First-principles data

A surface In atom (bonded to 3 P, and to N of the adsorbate; 2.4 Å below the adsorbate-free surface's top heavy atom) beside reacted NF3 (split into N (on In and P), 2 × F (on P) and F (on In)) on bare InP (110) substrate (areal coverage of 0.68 per square nanometer) was studied in HSE06 ΔSCF on r2SCAN+rVV10 geometries (remark: its lab check passed, but had no case like this; its calibration, in a metal, may not carry over; other products may be lower), where its In 3d5/2 binding energy (referenced to the vacuum level of the adsorbate-free surface, calibrated to one measured line) equals 449.41 eV.